Calculated properties

Task: estimate the GGA-PBEsol result for GaAu4Ca2Ge3 [P-4m2] (at a pressure of 8 GPa).
Answer: theoretical band gap 0.0 eV